Calculated properties

Within LDA, the (110) surface of TiIrCoSi (F-43m) (8.3 Å film) (remark: not the ground state) is found to have a D(E) averaged from about 0.2 eV below to about 0.2 eV above EF of 0.738 states/eV per atom, a spin polarization near the Fermi level of -0.57 % and a largest local spin magnetic moment μ_spin of 0.531 μB.